First-principles data

Ru2Cu3PtAl6 [P4/mmm]
functional: PET-OMat-S (machine-learned potential)
lowest zone-centre optic mode frequency (negative when imaginary): 54.88 cm⁻¹